## amorphous InGaZnO4 of low density (5.24 g/cm³), Ga atom (bonded to 4 O; 3.77 Å from the defect) at an O vacancy holding one H (charge -1; as H on metal; the missing O was bonded to 2 Ga and 1 Zn; nearest metals Ga at 1.4 Å, Ga at 1.4 Å, Zn at 1.9 Å, Ga at 3.8 Å and In at 3.8 Å)
DFT-r2SCAN results
remark: not checked against measurements; a learned potential made the glass; metals trap two of the electrons, and in HSE06 such forms are almost never as stable as charge +1; without the cell's charged background, about 0.2 eV higher per unit of positive charge; with the core hole its sign may differ
initial-state chemical shift of the Ga 1s binding energy from its mean in the defect-free film: -0.19 eV
initial-state Ga 1s core-level binding energy shift relative to the same atom in the defect-free structure: -0.12 eV